Simulation summary

Bi<sub>4</sub>RuI<sub>2</sub> in I4/m by HSE06 hybrid DFT -> calculated band gap 1.08 eV
MoBaF<sub>7</sub> in P2<sub>1</sub>/c by r²SCAN+U shifted to the HSE06 gap -> refractive index n (λ → ∞) 1.65, ε<sub>∞</sub> 2.71, n at 589 nm 1.68, optical anisotropy Δn in the long-wavelength limit 0.028, birefringence value (Δn) at λ = 589 nm 0.032, photon energy hν at the 1 per micron onset of direct absorption 2.96 eV
ReMoNa<sub>2</sub>O<sub>6</sub> in P2<sub>1</sub>/c by r²SCAN+U -> abs(m<sub>spin</sub>) on Mo (SOC) 1.27 μB
Rh<sub>9</sub>Ta<sub>2</sub>Ti in P4/mmm by r2SCAN meta-GGA -> Ti 3d PDOS per atom integrated over occupied states 2.7, occupied Ti 3d band centre relative to E<sub>F</sub> -2.35 eV, Ta 5d PDOS per atom integrated over occupied states 3.7, occupied Ta 5d band centre relative to E<sub>F</sub> -3.30 eV, Rh 4d PDOS per atom integrated over occupied states 8.2, occupied Rh 4d band centre relative to E<sub>F</sub> -2.97 eV